Computed values

Task: estimate the RPBE result for interface diffusion of Cl along the Cu(111)‖3C-SiC(111) coincidence interface (Si-terminated 3C-SiC) (domain-matched at 13:9 surface unit cells, 13.9° twist, SiC carrying strains of -1.4% and -1.4%) (remark: the same calculation in r2SCAN missed its lab check; an idealized interface).
Answer: energy change on segregation from the lowest-energy site in bulk Cu (negative if energetically favourable) -1.47 eV

Q: What does RPBE give for Pt atom migration along the coincidence-matched Cu(111)/TiN(111) heterointerface with Ti-terminated TiN (domain-matched at 4:3 surface unit cells, 30° twist, TiN carrying strains of -2.4% and -2.4%) (remark: the same calculation in r2SCAN missed its lab check; an idealized interface)?
A: The energy change on segregation from the lowest-energy site in bulk Cu (negative if energetically favourable) is -0.47 eV.

Task: estimate the DFT-PBEsol result for Ni at the Σ19 (331) symmetric tilt grain boundary about [1-10] in fcc Cu (with 0.9 solute atoms per square nanometre) (remark: the same calculation in r2SCAN missed its lab check; the solute's site lies off the boundary plane).
Answer: E_seg at the most stable site (reference: most stable site in bulk Cu, negative = bound) -0.04 eV

Q: What does DFT-PBEsol give for Sn diffusion along the coincidence interface of Cu(111) with Ru(0001) (matched at 13:12 surface cells, rotated by 16.1°, Ru strained by -2.7% and -2.7%) (remark: the same calculation in r2SCAN missed its lab check; an idealized interface)?
A: The energy change on segregation from the lowest-energy site in bulk Cu (negative if energetically favourable) is -0.43 eV.

Task: estimate the DFT-r2SCAN result for tin diffusion along the CSL heterointerface of Cu(111) and O-terminated low-quartz SiO2(0001) (domain-matched at 4:1 surface unit cells, 0° twist, SiO2 carrying strains of 2.8% and 2.8%) (remark: this method missed its lab check; an idealized interface).
Answer: energy change on segregation from the lowest-energy site in bulk Cu (negative if energetically favourable) -0.71 eV